Simulation summary

DFT (PBE) predicts that the rhombohedral Ba₃Al₃SiGe₂ (101̄0) surface in R32, rhombohedral (film 6.6 angstroms in thickness) has a N(E) within ~0.2 eV of E_F of 0.396 states/eV per atom.
DFT (PBEsol) gives hexagonal MoRu in P6̄m2, hexagonal a N(E) within ~0.2 eV of E_F of 0.896 states/eV per atom and a mean Fermi velocity ⟨v_F⟩ of 5.085 10⁵ m/s.